Relaxed structures from a DFT study of an ordered monolayer of the amine C6H7N (R-NH2 → RNH2*, R = phenyl) on bare Ru(10-10)

They can include metastable forms, forms that only their symmetry keeps from distorting, and reference structures, such as a clean host or a free molecule. Many lattices were held, and may come from another functional. Learned potentials proposed many of the starting structures, and made any amorphous part.

A slab (12 C, 14 H, 2 N and 32 Ru atoms), relaxed in rev-vdW-DF2 with the first 16 atoms held:
60
Lattice="10.788 0 0 0 4.2518 0 0 0 36" pbc="T T F"
Ru 0 1.063 1
Ru 2.697 1.063 1
Ru 5.394 1.063 1
Ru 8.091 1.063 1
Ru 1.348 3.189 1.779
Ru 4.045 3.189 1.779
Ru 6.742 3.189 1.779
Ru 9.44 3.189 1.779
Ru 1.348 1.063 3.336
Ru 4.045 1.063 3.336
Ru 6.742 1.063 3.336
Ru 9.44 1.063 3.336
Ru 0 3.189 4.114
Ru 2.697 3.189 4.114
Ru 5.394 3.189 4.114
Ru 8.091 3.189 4.114
Ru 0.001 1.068 5.728
Ru 2.698 1.063 5.723
Ru 5.395 1.068 5.728
Ru 8.092 1.063 5.724
Ru 1.35 3.181 6.485
Ru 4.048 3.181 6.488
Ru 6.744 3.181 6.486
Ru 9.441 3.181 6.488
Ru 1.351 1.056 8.025
Ru 4.04 1.054 8.032
Ru 6.745 1.056 8.027
Ru 9.434 1.054 8.033
Ru 5.39 3.211 8.732
Ru 10.785 3.211 8.731
Ru 2.702 3.198 8.804
Ru 8.096 3.198 8.805
H 1.877 1.719 10.727
H 7.293 1.723 10.734
N 2.618 2.423 10.885
N 8.028 2.435 10.892
H 3.5 1.905 10.991
H 8.914 1.922 10.993
H 5.85 3.939 11.247
H 0.398 3.857 11.263
C 2.333 3.249 12.017
C 7.741 3.247 12.036
C 1.111 3.926 12.1
C 6.541 3.963 12.104
H 9.575 2.744 13.049
H 4.21 2.836 12.991
C 8.641 3.307 13.102
C 3.258 3.366 13.057
C 0.823 0.447 13.224
C 6.251 0.469 13.239
H 5.312 1.023 13.284
H 10.653 0.966 13.283
C 2.962 4.14 14.181
C 8.343 4.065 14.236
C 7.144 0.522 14.312
C 1.74 0.557 14.272
H 3.694 4.215 14.989
H 1.511 1.176 15.142
H 9.058 4.098 15.062
H 6.914 1.131 15.19

A slab (32 Ru atoms), relaxed in rev-vdW-DF2 with the first 16 atoms held:
32
Lattice="10.788 0 0 0 4.2518 0 0 0 36" pbc="T T F"
Ru 0 1.063 1
Ru 2.697 1.063 1
Ru 5.394 1.063 1
Ru 8.091 1.063 1
Ru 1.348 3.189 1.779
Ru 4.045 3.189 1.779
Ru 6.742 3.189 1.779
Ru 9.44 3.189 1.779
Ru 1.348 1.063 3.336
Ru 4.045 1.063 3.336
Ru 6.742 1.063 3.336
Ru 9.44 1.063 3.336
Ru 0 3.189 4.114
Ru 2.697 3.189 4.114
Ru 5.394 3.189 4.114
Ru 8.091 3.189 4.114
Ru 0 1.063 5.723
Ru 2.697 1.063 5.723
Ru 5.394 1.063 5.724
Ru 8.091 1.063 5.723
Ru 1.349 3.189 6.483
Ru 4.045 3.189 6.482
Ru 6.743 3.189 6.482
Ru 9.439 3.189 6.483
Ru 1.348 1.063 8.053
Ru 4.046 1.063 8.053
Ru 6.743 1.063 8.053
Ru 9.44 1.063 8.053
Ru 0.001 3.188 8.732
Ru 2.696 3.189 8.732
Ru 5.395 3.188 8.731
Ru 8.091 3.19 8.732

A slab (12 C, 14 H, 2 N and 32 Ru atoms), relaxed in rev-vdW-DF2 with the first 16 atoms held:
60
Lattice="5.394 0 0 0 8.5036 0 0 0 36" pbc="T T F"
Ru 0 1.063 1
Ru 2.697 1.063 1
Ru 0 5.315 1
Ru 2.697 5.315 1
Ru 1.349 3.189 1.779
Ru 4.045 3.189 1.779
Ru 1.349 7.441 1.779
Ru 4.045 7.441 1.779
Ru 1.349 1.063 3.336
Ru 4.045 1.063 3.336
Ru 1.349 5.315 3.336
Ru 4.045 5.315 3.336
Ru 0 3.189 4.114
Ru 2.697 3.189 4.114
Ru 0 7.441 4.114
Ru 2.697 7.441 4.114
Ru 0 1.074 5.721
Ru 2.696 1.055 5.719
Ru 0.001 5.307 5.72
Ru 2.697 5.327 5.722
Ru 1.357 3.176 6.482
Ru 4.034 3.176 6.481
Ru 1.34 7.428 6.482
Ru 4.055 7.428 6.481
Ru 1.358 1.05 8.033
Ru 4.036 1.051 8.034
Ru 1.34 5.303 8.033
Ru 4.054 5.304 8.036
Ru 2.698 3.209 8.725
Ru 5.392 7.461 8.725
Ru 5.388 3.203 8.799
Ru 2.701 7.455 8.801
H 0.979 1.837 10.723
H 1.706 6.102 10.735
H 4.728 1.596 10.78
N 0.07 2.316 10.838
H 3.349 5.853 10.785
N 2.618 6.577 10.845
H 1.901 4.026 11.71
H 0.799 8.295 11.728
C 0.004 3.069 12.049
C 2.692 7.328 12.058
C 1.056 3.924 12.399
C 1.646 8.187 12.414
H 3.501 2.223 12.644
H 4.588 6.47 12.644
C 4.31 2.908 12.913
C 3.782 7.159 12.917
C 1.682 0.353 13.637
C 1.028 4.596 13.621
H 0.859 1.019 13.911
H 1.855 5.257 13.892
C 4.291 3.579 14.137
C 3.809 7.827 14.142
C 2.761 0.171 14.509
C 5.346 4.421 14.498
H 3.447 3.432 14.813
H 4.656 7.674 14.815
H 2.786 0.693 15.468
H 5.328 4.943 15.457

A slab (12 C, 14 H, 2 N and 32 Ru atoms), relaxed in rev-vdW-DF2 with the first 16 atoms held:
60
Lattice="2.697 8.5036 0 -5.394 0 0 0 0 36" pbc="T T F"
Ru -2.697 1.063 1
Ru 0 1.063 1
Ru -2.697 5.315 1
Ru 0 5.315 1
Ru -4.045 3.189 1.779
Ru -1.349 3.189 1.779
Ru -1.348 7.441 1.779
Ru 1.349 7.441 1.779
Ru -4.045 1.063 3.336
Ru -1.349 1.063 3.336
Ru -1.349 5.315 3.336
Ru 1.349 5.315 3.336
Ru -2.697 3.189 4.114
Ru 0 3.189 4.114
Ru -2.697 7.441 4.114
Ru 0 7.441 4.114
Ru -2.695 1.07 5.723
Ru 0.002 1.061 5.722
Ru -2.695 5.319 5.722
Ru 0.001 5.314 5.727
Ru -4.05 3.18 6.493
Ru -1.344 3.18 6.491
Ru -1.339 7.43 6.494
Ru 1.345 7.429 6.492
Ru -4.052 1.051 8.032
Ru -1.332 1.052 8.027
Ru -1.343 5.305 8.036
Ru 1.348 5.303 8.038
Ru 0 3.205 8.733
Ru 0.009 7.477 8.733
Ru -2.703 3.207 8.801
Ru -2.693 7.432 8.791
H -1.864 1.673 10.705
H -3.52 1.707 10.793
N -2.678 2.299 10.836
H -2.806 5.732 10.766
N -2.587 6.733 10.897
H -1.584 6.822 11.101
H -0.642 3.831 11.565
H 0.427 5.892 11.739
C 2 7.355 11.891
C -2.588 3.046 12.049
H -4.665 0.419 12.248
C 0.763 6.804 12.244
C -1.427 3.771 12.331
C -0.24 0.007 12.535
H -4.528 2.445 12.759
C -3.618 2.997 12.991
C 0.014 7.399 13.264
C -0.987 0.581 13.563
C -1.28 4.377 13.578
H -0.947 6.97 13.552
H -0.353 4.899 13.808
C -2.215 0.027 13.931
H -0.616 1.468 14.081
C -3.47 3.618 14.231
C -2.294 4.304 14.537
H -2.807 0.48 14.73
H 1.122 3.547 14.969
H -2.167 4.78 15.511

A slab (32 Ru atoms), relaxed in rev-vdW-DF2 with the first 16 atoms held:
32
Lattice="2.697 8.5036 0 -5.394 0 0 0 0 36" pbc="T T F"
Ru -2.697 1.063 1
Ru 0 1.063 1
Ru -2.697 5.315 1
Ru 0 5.315 1
Ru -4.045 3.189 1.779
Ru -1.349 3.189 1.779
Ru -1.348 7.441 1.779
Ru 1.349 7.441 1.779
Ru -4.045 1.063 3.336
Ru -1.349 1.063 3.336
Ru -1.349 5.315 3.336
Ru 1.349 5.315 3.336
Ru -2.697 3.189 4.114
Ru 0 3.189 4.114
Ru -2.697 7.441 4.114
Ru 0 7.441 4.114
Ru -2.697 1.063 5.721
Ru -0.001 1.063 5.721
Ru -2.698 5.315 5.722
Ru 0 5.315 5.722
Ru -4.046 3.189 6.489
Ru -1.349 3.189 6.489
Ru -1.35 7.441 6.489
Ru 1.347 7.441 6.489
Ru -4.046 1.063 8.052
Ru -1.349 1.063 8.053
Ru -1.349 5.314 8.053
Ru 1.348 5.315 8.053
Ru -2.699 3.188 8.733
Ru -0.001 3.189 8.733
Ru -2.696 7.44 8.732
Ru -0.002 7.44 8.733

A slab (12 C, 14 H, 2 N and 32 Ru atoms), relaxed in rev-vdW-DF2 with the first 16 atoms held:
60
Lattice="10.788 0 0 0 4.2518 0 0 0 36" pbc="T T F"
Ru 0 1.063 1
Ru 2.697 1.063 1
Ru 5.394 1.063 1
Ru 8.091 1.063 1
Ru 1.348 3.189 1.779
Ru 4.045 3.189 1.779
Ru 6.742 3.189 1.779
Ru 9.44 3.189 1.779
Ru 1.348 1.063 3.336
Ru 4.045 1.063 3.336
Ru 6.742 1.063 3.336
Ru 9.44 1.063 3.336
Ru 0 3.189 4.114
Ru 2.697 3.189 4.114
Ru 5.394 3.189 4.114
Ru 8.091 3.189 4.114
Ru 2.699 1.055 5.725
Ru 5.398 1.076 5.724
Ru 8.093 1.06 5.731
Ru 10.785 1.062 5.723
Ru 1.346 3.191 6.49
Ru 4.043 3.19 6.488
Ru 6.751 3.189 6.49
Ru 9.441 3.193 6.501
Ru 1.352 1.075 8.017
Ru 4.044 1.057 8.03
Ru 6.739 1.057 8.008
Ru 9.444 1.063 8.021
Ru 2.702 3.154 8.729
Ru 0.017 3.184 8.801
Ru 5.379 3.223 8.782
Ru 8.088 3.188 8.792
H 5.901 4.186 10.288
H 7.773 1.362 10.465
H 1.186 0.234 10.646
H 10.368 0.597 10.8
N 7.842 2.343 10.827
N 0.256 4.072 10.843
C 5.651 3.429 11.138
H 8.714 2.398 11.372
H 3.802 0.188 11.575
H 2.113 2.383 11.706
C 6.707 2.665 11.668
C 4.575 3.776 11.977
C 0.226 3.364 12.077
C 1.291 2.52 12.42
H 9.132 4.218 12.715
C 6.642 2.186 12.978
C 9.948 3.532 12.969
C 4.522 3.313 13.289
H 7.443 1.546 13.361
C 1.3 1.883 13.659
C 5.553 2.51 13.791
H 2.142 1.238 13.924
H 3.68 3.581 13.93
C 9.957 2.876 14.203
C 0.241 2.057 14.557
H 5.51 2.134 14.816
H 9.124 3.026 14.895
H 0.25 1.546 15.522

A slab (32 Ru atoms), relaxed in rev-vdW-DF2 with the first 16 atoms held:
32
Lattice="5.394 0 0 0 8.5036 0 0 0 36" pbc="T T F"
Ru 0 1.063 1
Ru 2.697 1.063 1
Ru 0 5.315 1
Ru 2.697 5.315 1
Ru 1.349 3.189 1.779
Ru 4.045 3.189 1.779
Ru 1.349 7.441 1.779
Ru 4.045 7.441 1.779
Ru 1.349 1.063 3.336
Ru 4.045 1.063 3.336
Ru 1.349 5.315 3.336
Ru 4.045 5.315 3.336
Ru 0 3.189 4.114
Ru 2.697 3.189 4.114
Ru 0 7.441 4.114
Ru 2.697 7.441 4.114
Ru 0 1.062 5.719
Ru 2.697 1.064 5.718
Ru 0 5.315 5.718
Ru 2.697 5.314 5.719
Ru 1.349 3.188 6.48
Ru 4.047 3.189 6.481
Ru 1.349 7.441 6.481
Ru 4.045 7.44 6.48
Ru 1.348 1.063 8.053
Ru 4.045 1.062 8.054
Ru 1.349 5.314 8.054
Ru 4.046 5.315 8.053
Ru 0 3.19 8.728
Ru 2.697 3.189 8.727
Ru 0.001 7.441 8.727
Ru 2.696 7.441 8.728

A slab (12 C, 14 H, 2 N and 40 Ru atoms), relaxed in rev-vdW-DF2 with the first 20 atoms held:
68
Lattice="-10.788 4.2518 0 -2.697 -4.2518 0 0 0 36" pbc="T T F"
Ru -2.697 -3.189 1
Ru -10.788 1.063 1
Ru -8.091 1.063 1
Ru -5.394 1.063 1
Ru -2.697 1.063 1
Ru -9.439 -1.063 1.779
Ru -6.742 -1.063 1.779
Ru -4.045 -1.063 1.779
Ru -1.348 -1.063 1.779
Ru -9.439 3.189 1.779
Ru -4.045 -3.189 3.336
Ru -12.136 1.063 3.336
Ru -9.439 1.063 3.336
Ru -6.742 1.063 3.336
Ru -4.045 1.063 3.336
Ru -8.091 -1.063 4.114
Ru -5.394 -1.063 4.114
Ru -2.697 -1.063 4.114
Ru -10.788 3.189 4.114
Ru -8.091 3.189 4.114
Ru -5.398 -3.182 5.726
Ru -2.691 -3.191 5.716
Ru -10.774 1.068 5.718
Ru -8.083 1.058 5.722
Ru -5.393 1.061 5.728
Ru -9.423 -1.075 6.493
Ru -6.748 -1.077 6.51
Ru -4.042 -1.068 6.502
Ru -1.353 -1.062 6.491
Ru -9.433 3.195 6.476
Ru -4.023 -3.199 8.02
Ru -6.729 1.023 8.008
Ru -12.151 1.098 8.026
Ru -9.446 1.068 7.999
Ru -4.057 1.051 8.039
Ru -10.798 -1.031 8.718
Ru -2.684 -1.037 8.747
Ru -8.14 -1.055 8.838
Ru -5.372 -1.085 8.799
Ru -10.76 3.171 8.76
H -8.28 1.193 10.482
C -7.826 2.182 10.535
H -4.821 -2.817 10.635
H -5.848 1.284 10.719
C -6.381 2.242 10.713
N -5.186 -1.882 10.888
N -10.076 3.155 10.86
C -8.626 3.328 10.9
H -2.561 -2.257 11.172
H -10.347 2.231 11.231
H -6.13 -2.02 11.261
C -8.527 -0.882 11.381
H -10.556 3.891 11.387
H -7.492 -0.901 11.719
C -2.966 -1.487 11.844
C -4.337 -1.186 11.8
C -10.755 0.048 11.791
C -9.397 0.057 12.025
H -11.424 0.732 12.328
C -4.855 -0.197 12.646
H -5.92 0.042 12.62
H -8.965 0.788 12.714
H -1.092 -1.103 12.846
C -2.144 -0.821 12.76
C -4.016 0.488 13.527
C -2.655 0.173 13.596
H -4.437 1.262 14.174
H -2.001 0.694 14.298

A slab (12 C, 14 H, 2 N and 40 Ru atoms), relaxed in rev-vdW-DF2 with the first 20 atoms held:
68
Lattice="-10.788 4.2518 0 -2.697 -4.2518 0 0 0 36" pbc="T T F"
Ru -2.697 -3.189 1
Ru -10.788 1.063 1
Ru -8.091 1.063 1
Ru -5.394 1.063 1
Ru -2.697 1.063 1
Ru -9.439 -1.063 1.779
Ru -6.742 -1.063 1.779
Ru -4.045 -1.063 1.779
Ru -1.348 -1.063 1.779
Ru -9.439 3.189 1.779
Ru -4.045 -3.189 3.336
Ru -12.136 1.063 3.336
Ru -9.439 1.063 3.336
Ru -6.742 1.063 3.336
Ru -4.045 1.063 3.336
Ru -8.091 -1.063 4.114
Ru -5.394 -1.063 4.114
Ru -2.697 -1.063 4.114
Ru -10.788 3.189 4.114
Ru -8.091 3.189 4.114
Ru -2.698 -3.19 5.721
Ru -10.791 1.058 5.72
Ru -8.094 1.066 5.72
Ru -5.394 1.058 5.725
Ru -2.696 1.058 5.716
Ru -9.443 -1.052 6.501
Ru -6.746 -1.05 6.496
Ru -4.047 -1.054 6.491
Ru -1.35 -1.059 6.496
Ru -9.447 3.192 6.5
Ru -4.043 -3.165 8.003
Ru -12.13 1.044 8.025
Ru -9.442 1.082 8.03
Ru -6.741 1.075 8.035
Ru -4.047 1.084 8.012
Ru -8.09 -1.07 8.726
Ru -5.411 -1.068 8.775
Ru -2.682 -1.081 8.788
Ru -10.807 3.199 8.76
Ru -8.091 3.158 8.798
H -2.844 0.894 10.599
C -2.75 -0.194 10.732
H -0.569 -0.144 10.723
H -10.085 0.462 10.683
H -5.228 0.56 10.812
C -1.446 -0.81 10.889
N -5.17 -0.466 10.904
N -10.631 -0.388 10.9
H -8.022 -0.652 11.21
H -11.576 -0.094 11.174
C -3.868 -0.922 11.279
H -5.898 -0.779 11.552
C -1.29 -1.889 11.81
C -8.597 -1.289 11.903
C -9.998 -1.225 11.862
H -11.07 2.017 12.046
C -3.691 -1.993 12.142
C -2.385 -2.451 12.441
H -4.557 -2.497 12.578
H -9.15 2.327 12.728
C -7.971 -2.115 12.838
C -8.059 2.261 12.753
H -6.879 -2.162 12.888
H -2.255 -3.255 13.172
C -7.424 1.428 13.677
C -6.029 1.361 13.724
H -5.53 0.715 14.449
H -8.026 0.83 14.365

A slab (12 C, 14 H, 2 N and 40 Ru atoms), relaxed in rev-vdW-DF2 with the first 20 atoms held:
68
Lattice="2.697 8.5036 0 -5.394 4.2518 0 0 0 36" pbc="T T F"
Ru 0 1.063 1
Ru -2.697 5.315 1
Ru 0 5.315 1
Ru -2.697 9.566 1
Ru 0 9.566 1
Ru -4.045 3.189 1.779
Ru -1.348 3.189 1.779
Ru -4.045 7.441 1.779
Ru -1.349 7.441 1.779
Ru 1.348 7.441 1.779
Ru -1.349 1.063 3.336
Ru -4.045 5.315 3.336
Ru -1.349 5.315 3.336
Ru 1.349 5.315 3.336
Ru -1.349 9.566 3.336
Ru -2.697 3.189 4.114
Ru 0 3.189 4.114
Ru -2.697 7.441 4.114
Ru 0 7.441 4.114
Ru -2.697 11.692 4.114
Ru 0.003 1.062 5.721
Ru -2.699 5.318 5.719
Ru -0.001 5.309 5.724
Ru -2.696 9.569 5.721
Ru -0.001 9.574 5.718
Ru -4.038 3.186 6.504
Ru -1.354 3.179 6.497
Ru -4.051 7.434 6.499
Ru -1.347 7.43 6.484
Ru 1.342 7.427 6.489
Ru -4.045 5.313 8.03
Ru -1.346 5.313 8.027
Ru 1.346 5.296 8.042
Ru -1.359 9.548 8.013
Ru 1.348 9.548 8.012
Ru 0.003 7.456 8.722
Ru -2.691 3.19 8.822
Ru -0.014 3.201 8.757
Ru -2.69 7.448 8.782
Ru -2.71 11.705 8.755
H -0.365 9.652 10.567
H -0.68 1.853 10.848
H -2.38 5.844 10.79
C -0.128 10.705 10.781
N -2.676 6.825 10.905
H -2.714 10.261 10.917
N -2.508 11.27 10.885
C -1.473 2.567 11.115
H -3.672 6.819 11.151
C -3.863 3.061 11.281
H -0.111 6.372 11.418
H 2.188 7.54 11.422
C -1.887 7.517 11.866
C -0.534 7.177 12.033
C -1.22 3.582 12.065
C -3.594 4.063 12.212
H -0.192 3.783 12.379
H -3.519 8.759 12.54
C -2.272 4.288 12.643
H -4.42 4.656 12.623
C -2.457 8.518 12.66
C 0.218 7.833 13.011
H 1.254 7.532 13.198
H -2.073 5.044 13.406
C -1.683 9.19 13.609
C -0.342 8.85 13.791
H -2.136 9.973 14.222
H 0.261 9.366 14.539
